First-principles data

glassy Ga2O3, O vacancy holding one H (charge 0; as H on metal; the missing O was bonded to 3 Ga; nearest metals Ga at 1.7 Å, Ga at 2.5 Å, Ga at 2.7 Å, Ga at 3.2 Å and Ga at 3.7 Å) by HSE06 (remark: not checked against measurements; a learned potential made the glass) => energy of charge state q minus the mean energy of states q−1 and q+1 (q is never stable when positive) 0.87 eV
amorphous indium-zinc oxide (2:1 In:Zn), O vacancy holding one H (charge 0; as H on metal; the missing O was bonded to 3 In; nearest metals In at 2.1 Å, In at 2.2 Å, In at 2.8 Å, In at 2.9 Å and In at 3.5 Å) by HSE06 (remark: not checked against measurements; a learned potential made the glass; the structure isn't a minimum in HSE06; a separate and much higher structure than the next lower charge's) => energy of charge state q minus the mean energy of states q−1 and q+1 (q is never stable when positive) 2.40 eV
amorphous In-Ga-Zn oxide (In:Ga:Zn = 4:2:3), O vacancy with one H 3.5 Å away (charge 0; as H on metal; the missing O was bonded to 1 In, 1 Ga and 2 Zn; the metals nearest to the vacant site are In at 1.7 Å, In at 2.2 Å, In at 2.3 Å, Zn at 2.9 Å and Ga at 3.4 Å) by HSE06 (remark: not checked against measurements; a learned potential made the glass) => energy of charge state q minus the mean energy of states q−1 and q+1 (q is never stable when positive) 1.20 eV
In-Ga-Zn oxide (amorphous, 1:2:1 metal atomic ratio), interstitial H (charge 0; as H on metal; nearest metals Zn at 1.8 Å, Ga at 2.2 Å, In at 3.2 Å, In at 3.3 Å and Ga at 3.3 Å) by HSE06 (remark: not checked against measurements; a learned potential made the glass; the structure isn't a minimum in HSE06) => energy gained per defect on disproportionation into the two neighbouring charge states, positive if this form is never stable, hydride only at -1 2.14 eV